Calculated properties

[r2SCAN] NW₇(001) slab (I4/m): work function = 4.33 eV
[HSE06] NaLa2Ga3GeAs4O2 (P21/m): average volume per atom = 21.9 Å³/atom
[r2SCAN] Mg3HgTe4 (P-43m), (100) surface: specific surface energy = 0.45 J/m^2
[an independent-particle absorption spectrum (r2SCAN+U, shifted to HSE06's gap)] LuMgFeO4 (R3m), gap: HSE06, wavelength: 193, thickness: 500: computed absorption onset relative to the band gap = 0.00 eV, refractive index at 193 nm = 2.05, birefringence (λ = 193 nm) = 0.507
[r2SCAN] chalcopyrite ZnSiP2 (I-42d), (102) surface: specific surface energy = 1.01 J/m^2
[Boltzmann equation in r2SCAN, with La's mass set to 232] skutterudite CoFe₃LaSb₁₂ (R3̄), temperature: 300, mass of: La, mass: 232.0: coherence fraction κ_C/(κ_P + κ_C) at 300 K from r2SCAN BTE calculations with one element's mass modified = 5.65 %, four-phonon scattering fraction for heat-carrying modes at 300 K from the Boltzmann transport equation with r2SCAN and an altered atomic mass for one element = 6.4 %, phonon MFP at 50% κ_L accumulation at 300 K from the r2SCAN BTE with the atomic mass of one element modified = 25.9 nm, BTE-calculated LTC along the a axis at 300 K using r2SCAN with one element assigned a different mass = 3.29 W m-1 K-1, r2SCAN lattice thermal conductivity κ_lat in the b direction at 300 K from the Boltzmann transport equation with one element's mass altered = 3.29 W m-1 K-1, lattice thermal conductivity along the c axis at 300 K (BTE, r2SCAN, one element's mass modified) = 3.64 W m-1 K-1
[PBE0] AcGaO₆SrTi (P4₂/mmc): ion-clamped dielectric constant = 4.45, lowest zone-center optical phonon frequency = -69 cm-1, highest phonon frequency at Γ with the non-analytical term correction = 811 cm-1
[r2SCAN+rVV10] GeHgTe₄Zn (I4̄): incompressibility = 31 GPa
[HSE06] β-OPb: computed band gap = 3.05 eV [experimental value: band gap = 2.8 eV (massicot)]
[DD-r2SCANH with spin-orbit coupling] Se₃Te₃ (R3): difference between the lowest direct and fundamental band gaps (E_dir − E_g) in DD-r2SCANH = 0.22 eV
[r2SCAN] Mn₄O₈Rb (C2/m) (remark: the magnetic order is undecided): maximum magnetic moment on an individual atom = 2.72 Bohr magnetons, magnetization = 0.00 T, modulus of the electron spin polarization P(E_F) = 0.00 %, ferromagnetic stabilization energy relative to the lowest competing magnetic order = -9 meV per magnetic atom
[r2SCAN] Zn3CoS4 (P-43m), (110) surface: specific surface energy = 0.65 J/m^2
[r2SCAN+rVV10] NaLiMgSiS4 (Pc): density ρ = 2.04 g/cm3, energy relative to competing phases = 11 meV/atom, atomisation energy per atom = 4.03 eV per atom
[r2SCAN] Os8Al4Ge3Si6 (C2/c): formation energy from the elements = -0.40 eV per atom
[r2SCAN] B₁₂Ta₅Tm (P2/m): density ρ = 11.82 g/cm3, total DOS at the Fermi energy = 0.249 per eV per atom
[r2SCAN] ZnSiSb2 (I-42d): shear modulus μ = 35 GPa, Young modulus = 87 GPa
[r2SCAN+rVV10] BiGe₂O₆(21̄1̄2) slab (P3̄1m): work function = 7.06 eV
[HSE06] CdCuSb₅Si₃ (P1): computed min. direct gap = 0.81 eV
[r2SCAN] CsV4S8 (C2) (remark: or more): heaviest principal electron mass = 50 m₀, highest hole effective mass in any crystal direction = 50 m₀
[HSE06] Ge₄K₁₀S₁₄Se₃Zn₄ (R3m): formation energy from the elements = -1.05 eV per atom
[r2SCANh] STe₂Zn₃ (Cmc2₁) (remark: without LO-TO splitting): highest optical phonon frequency at Γ = 298 cm-1
[r2SCAN+rVV10] Ba3GeO (Pm-3m): formation energy from the elements = -1.53 eV per atom
[r2SCAN+U] PdCrF5 (C2/c): maximum magnetic moment on an individual atom = 2.38 Bohr magnetons, magnetization = 0.00 T, ferromagnetic stabilization energy relative to the lowest competing magnetic order = -8 meV per magnetic atom
[r2SCAN] NSc₂Zn (P4/nmm): incompressibility = 113 GPa
[r2SCAN] CsInSi₇Te₁₂ (P1), temperature: 300: lattice thermal conductivity along [001] at 300 K obtained by solving the BTE with r2SCAN force constants = 0.18 W m-1 K-1
[r2SCAN] Be₂C₃Mo₂ (P6₃/mmc): density ρ = 6.70 g/cm3, energy relative to competing phases = -6 meV/atom, atomisation energy per atom = 6.18 eV per atom, total DOS at the Fermi energy = 0.12 per eV per atom
[r2SCAN] CCl₃Sc₃ (I4₁32): density ρ = 3.36 g/cm3, energy relative to competing phases = 7 meV/atom, atomisation energy per atom = 5.16 eV per atom, total DOS at the Fermi energy = 0.33 per eV per atom
[r2SCAN] Au₄NaRb (F4̄3m): formation energy from the elements = -0.29 eV per atom
[r2SCAN] WOsB2 (P-6m2): average volume per atom = 10.8 Å³/atom
[r2SCAN] InMgPdSc (F4̄3m): average volume per atom = 18.5 Å³/atom
[r2SCAN+D4] A7 P (R-3m): shear modulus μ = 73 GPa, Young modulus = 161 GPa [experimental value: P (white, I-43m): shear modulus = 1.77 GPa, Young's modulus = 4.61 GPa]
[r2SCAN+rVV10] ClCuN₂O₈Si₄ (P2₁/m): computed band gap = 2.09 eV